First-principles data

ZrTiGe (P-62m) was studied in MACE-MPA-0 (machine-learned potential), where its elastic tensor component C44 equals 103.8 GPa, its isotropic Poisson ratio (VRH) equals 0.264, its longitudinal sound velocity vl (polycrystalline) equals 6.140 km/s, its transverse elastic wave velocity in the polycrystal equals 3.477 km/s and its Debye temperature ΘD from the average sound velocity equals 439.3 K.
Within DFT-PBEsol, Hf2RuCu (Fm-3m) is found to have an elastic tensor component C44 of 69.60 GPa, an isotropic Poisson ratio (VRH) of 0.373, a longitudinal sound velocity vl (polycrystalline) of 4.271 km/s, a transverse elastic wave velocity in the polycrystal of 1.921 km/s and a Debye temperature ΘD from the average sound velocity of 253.1 K.
Within SevenNet-0 (machine-learned potential), Pd6GeSi2 (P-62m) (remark: doubtful: it relaxed to a cell whose proportions differ from the given one's by over 8%) is found to have an elastic tensor component C44 of 34.39 GPa, an isotropic Poisson ratio (VRH) of 0.436, a longitudinal sound velocity vl (polycrystalline) of 4.426 km/s, a transverse elastic wave velocity in the polycrystal of 1.491 km/s and a Debye temperature ΘD from the average sound velocity of 204.9 K.
Within DFT-PBEsol, AgIn₃As₂S₂ (P4̄m2, No. 115) is found to have an elastic tensor component C44 of 25.19 GPa, an isotropic Poisson ratio (VRH) of 0.347, a longitudinal sound velocity vl (polycrystalline) of 4.006 km/s, a transverse elastic wave velocity in the polycrystal of 1.937 km/s and a Debye temperature ΘD from the average sound velocity of 218.8 K.
BaMgAl₃ (I4̄m2, No. 119) was studied in SevenNet-l3i5 (machine-learned potential), where its elastic tensor component C44 equals 18.95 GPa, its isotropic Poisson ratio (VRH) equals 0.322, its longitudinal sound velocity vl (polycrystalline) equals 4.465 km/s, its transverse elastic wave velocity in the polycrystal equals 2.289 km/s and its Debye temperature ΘD from the average sound velocity equals 260.6 K.
CuHg2InTe4 (I-42m) was studied in DFT-PBEsol, where its elastic tensor component C44 equals 24.10 GPa, its isotropic Poisson ratio (VRH) equals 0.336, its longitudinal sound velocity vl (polycrystalline) equals 3.121 km/s, its transverse elastic wave velocity in the polycrystal equals 1.552 km/s and its Debye temperature ΘD from the average sound velocity equals 163.3 K.
Within PET-OMat-S (machine-learned potential), Sc₂TiNbGe₂ (P4̄m2, No. 115) is found to have an elastic tensor component C44 of 55.98 GPa and an isotropic Poisson ratio (VRH) of 0.299.
Within PET-OMat-S (machine-learned potential), ZnHfSb (P4/nmm, No. 129) is found to have an elastic tensor component C44 of 40.63 GPa, an isotropic Poisson ratio (VRH) of 0.307, a longitudinal sound velocity vl (polycrystalline) of 3.633 km/s, a transverse elastic wave velocity in the polycrystal of 1.918 km/s and a Debye temperature ΘD from the average sound velocity of 229.7 K.
MgNi₂AuN (P4/mmm, No. 123) was studied in PET-OMat-S (machine-learned potential), where its elastic tensor component C44 equals 37.61 GPa, its isotropic Poisson ratio (VRH) equals 0.341, its longitudinal sound velocity vl (polycrystalline) equals 4.775 km/s, its transverse elastic wave velocity in the polycrystal equals 2.346 km/s and its Debye temperature ΘD from the average sound velocity equals 339.6 K.
Within DFT-PBEsol, In₆PAs₅ (P3m1, No. 156) is found to have an elastic tensor component C44 of 21.55 GPa, an isotropic Poisson ratio (VRH) of 0.301, a Vickers hardness predicted by an empirical model of 3.936 GPa, a longitudinal sound velocity vl (polycrystalline) of 4.095 km/s, a transverse elastic wave velocity in the polycrystal of 2.184 km/s and a Debye temperature ΘD from the average sound velocity of 240.0 K.
Within rev-vdW-DF2, Au₃VTe₄ (P4̄3m, No. 215) is found to have an elastic tensor component C44 of 14.32 GPa, an isotropic Poisson ratio (VRH) of 0.289, a longitudinal sound velocity vl (polycrystalline) of 2.391 km/s, a transverse elastic wave velocity in the polycrystal of 1.302 km/s and a Debye temperature ΘD from the average sound velocity of 138.2 K.
Within SevenNet-l3i5 (machine-learned potential), In₄AlPSb₄ (R3m, No. 160) is found to have an elastic tensor component C44 of 13.17 GPa, an isotropic Poisson ratio (VRH) of 0.342, a Vickers hardness predicted by an empirical model of 2.178 GPa, a longitudinal sound velocity vl (polycrystalline) of 3.448 km/s, a transverse elastic wave velocity in the polycrystal of 1.690 km/s and a Debye temperature ΘD from the average sound velocity of 176.1 K.